{"compound": "aragonite-type PrBO₃", "method": "r2SCAN", "Pr phonon band center [cm-1]": 136, "B phonon band center [cm-1]": 916, "O phonon band center [cm-1]": 475}
{"compound": "BaBiO2I", "space_group": "Cmcm", "method": "r2SCAN", "Ba phonon band center [cm-1]": 99, "Bi phonon band center [cm-1]": 111, "O phonon band center [cm-1]": 357, "I phonon band center [cm-1]": 65}
{"compound": "tetragonal Rb₅CuO₂Te", "space_group": "P4/mmm", "method": "r2SCAN+rVV10", "Rb phonon band center [cm-1]": 74, "Cu phonon band center [cm-1]": 174, "O phonon band center [cm-1]": 328, "Te phonon band center [cm-1]": 68}
{"compound": "cubic Ti₃VN₄", "space_group": "Pm-3m", "method": "r2SCAN", "Ti phonon band center [cm-1]": 251, "V phonon band center [cm-1]": 243, "N phonon band center [cm-1]": 539}
{"compound": "monoclinic SrVO₂(PO₄)", "space_group": "P2₁/c", "method": "r2SCAN", "Sr phonon band center [cm-1]": 126, "V phonon band center [cm-1]": 370, "P phonon band center [cm-1]": 628, "O phonon band center [cm-1]": 491}
{"compound": "rhombohedral HgGa₄Sb₄Te", "space_group": "R3m", "method": "r2SCAN+rVV10", "mean vibrational frequency [cm-1]": 134, "Debye temperature from the first moment of the phonon density of states [K]": 257, "largest gap in the phonon spectrum [cm-1]": 19, "zero-point energy correction [meV per atom]": 24.9, "specific heat c_v at 298 K [J g⁻¹ K⁻¹]": 0.218}
{"compound": "orthorhombic CaMg₃O₄", "space_group": "Pmmm", "method": "r2SCAN", "Ca phonon band center [cm-1]": 298, "Mg phonon band center [cm-1]": 307, "O phonon band center [cm-1]": 405}
{"compound": "orthorhombic Rb₄Mg₃H₁₀", "space_group": "Cmce", "method": "r2SCAN", "Rb phonon band center [cm-1]": 74, "Mg phonon band center [cm-1]": 244, "H phonon band center [cm-1]": 831}
{"compound": "trigonal PbB₂O₃F₂", "space_group": "P31m", "method": "r2SCAN", "Pb phonon band center [cm-1]": 78, "B phonon band center [cm-1]": 847, "O phonon band center [cm-1]": 578, "F phonon band center [cm-1]": 356}
{"compound": "dehydroxylated pyrophyllite (Al₂Si₄O₁₁)", "space_group": "P-1", "method": "r2SCAN+rVV10", "Al phonon band center [cm-1]": 466, "Si phonon band center [cm-1]": 605, "O phonon band center [cm-1]": 543}
{"compound": "K3PtH5", "space_group": "P4/mbm", "method": "r2SCAN", "K phonon band center [cm-1]": 106, "Pt phonon band center [cm-1]": 77, "H phonon band center [cm-1]": 974}
{"compound": "triclinic Cu₃(AsO₄)₂", "space_group": "P-1", "method": "r2SCAN", "Cu phonon band center [cm-1]": 200, "As phonon band center [cm-1]": 322, "O phonon band center [cm-1]": 471}
{"compound": "monoclinic Li₄(OH)₃Br", "space_group": "P2₁/m", "method": "r2SCAN", "Li phonon band center [cm-1]": 417, "O phonon band center [cm-1]": 371, "H phonon band center [cm-1]": 1623, "Br phonon band center [cm-1]": 81}
{"compound": "Zn2HfO4", "space_group": "C2/m", "method": "r2SCAN", "Zn phonon band center [cm-1]": 188, "Hf phonon band center [cm-1]": 152, "O phonon band center [cm-1]": 444}
{"compound": "monoclinic Li₂Cu₃(SeO₃)₂(SeO₄)₂", "space_group": "C2/c", "method": "r2SCAN", "Li phonon band center [cm-1]": 352, "Cu phonon band center [cm-1]": 201, "Se phonon band center [cm-1]": 289, "O phonon band center [cm-1]": 447}
{"compound": "tetragonal CuInGeS₄", "space_group": "I-4", "method": "r2SCAN", "Cu phonon band center [cm-1]": 113, "In phonon band center [cm-1]": 123, "Ge phonon band center [cm-1]": 207, "S phonon band center [cm-1]": 258}